Computed values

At the transition-state theory on RPBE//r²SCAN+rVV10 level, the etch step (*O)3SiF + HF(g) + H2O(g) → (*O)2SiF2 + *OH + H2O(g) (HF breaking the Si-O back bond, with H2O as the proton's relay; biaxially strained by +2%) on (101) surface of α-cristobalite SiO2 with a single-silanol density of 4.9 nm⁻² (1.70 nm² surface cell) (remark: r2SCAN+rVV10 missed its lab check on barriers; a higher saddle may lie on the way; a lower path may exist) shows a log10 of the rate constant of crossing the barrier in s⁻¹ (from the adsorbed state, 25 °C) of -13.7, a log10 of the rate constant of crossing the barrier in s⁻¹ (from the adsorbed state, 250 °C) of -3.1 and a log10 of the rate constant of crossing the barrier in s⁻¹ (from the adsorbed state, 600 °C) of 2.5.